orthorhombic Rb2SbF5 (space group No. 63) by PET-MAD-S 1.6 (machine-learned potential) → formation energy per atom -2.85 eV/atom
rhombohedral Mg2Zn5S5Te2 (space group No. 160) by PET-OMat-S (machine-learned potential) → formation energy per atom -0.84 eV/atom
Pb2HgS3 (space group Cmcm) by GGA-PBEsol → formation energy per atom -0.39 eV/atom
tetragonal RuNi3Ge2 (space group No. 99) by GGA-PBEsol → formation energy per atom -0.25 eV/atom
SrCaMg4In2Sn2 (space group Amm2) by LDA (remark: doubtful: it includes the strain energy of another functional's geometry) → formation energy per atom -0.41 eV/atom
rhombohedral ordered PbS0.8Te0.2 (space group No. 166) by PET-OMat-S (machine-learned potential) → formation energy per atom -0.51 eV/atom
tetragonal BaGa4Ge3 (space group No. 123) by GGA-PBEsol → formation energy per atom -0.23 eV/atom
La2Y2BiSb (space group Imma) by PET-MAD-S 1.6 (machine-learned potential) → formation energy per atom -0.94 eV/atom
tetragonal PtCuAl2 (space group No. 119) by r²SCAN → formation energy per atom -0.65 eV/atom
tetragonal Zr4Ti4Si3Ge (space group No. 107) by r²SCAN → formation energy per atom -0.83 eV/atom
Li4CuNCl2 (space group Immm) by r²SCAN → formation energy per atom -1.19 eV/atom
tetragonal BaMoRuAs2 (space group No. 119) by r²SCAN → formation energy per atom -0.63 eV/atom
hexagonal K4Na2PAs (space group No. 187) by GGA-PBEsol → formation energy per atom -0.32 eV/atom
BaYAgSTeSe (space group Cmc21) by optB86b-vdW (remark: doubtful: it includes the strain energy of another functional's geometry) → formation energy per atom -1.58 eV/atom
tetragonal ZrAuSn2 (space group No. 123) by TPSS → formation energy per atom -0.42 eV/atom
CaRu2GeP (space group I4mm) by GGA-PBEsol → formation energy per atom -0.78 eV/atom
tetragonal Rb2NaLiSe2 (space group No. 115) by r²SCAN → formation energy per atom -1.33 eV/atom
trigonal Al6AsSb5 (space group No. 156) by PBEsol+SOC (remark: doubtful: it includes the strain energy of another functional's geometry) → formation energy per atom -0.14 eV/atom
orthorhombic Cu2HgZrSe2Te2 (space group No. 42) by r²SCAN → formation energy per atom -0.49 eV/atom
beta-BaZrF6 by SevenNet-l3i5+D3(BJ) (machine-learned potential) → formation energy per atom -3.89 eV/atom
tetragonal Ba2AgAu4Sb3 (space group No. 115) by rev-vdW-DF2 → formation energy per atom -0.54 eV/atom
hexagonal BaMgBO3F (space group No. 174) by r2SCAN+D3(BJ)-ATM → formation energy per atom -3.23 eV/atom
orthorhombic SnHfSi2O8 (space group No. 35) by r²SCAN → formation energy per atom -2.70 eV/atom
hexagonal CaPtCu4 (space group No. 187) by HSE → formation energy per atom -0.32 eV/atom
rhombohedral ordered GaAs0.8Sb0.2 (space group No. 160) by SevenNet-0 (machine-learned potential) → formation energy per atom -0.29 eV/atom
rhombohedral CsYTe2 (space group No. 160) by GGA-PBEsol → formation energy per atom -1.40 eV/atom
tetragonal Ga4SnAs2Se (space group No. 121) by r2SCAN+D3(BJ) (remark: doubtful: it includes the strain energy of another functional's geometry) → formation energy per atom -0.34 eV/atom
orthorhombic Ga4PNSb2 (space group No. 38) by r2SCAN+SOC → formation energy per atom -0.05 eV/atom
tetragonal Ba5Sb2OTe (space group No. 123) by N12 → formation energy per atom -1.42 eV/atom
TaNbCu3In3 (space group P4mm) by GGA-PBEsol → formation energy per atom 0.19 eV/atom
stannite Ag2ZnSiS4 by r2SCAN+D3(BJ)-ATM → formation energy per atom -0.63 eV/atom
MgHg2SSe2 (space group Cmc21) by SCAN (remark: doubtful: it includes the strain energy of another functional's geometry) → formation energy per atom -0.63 eV/atom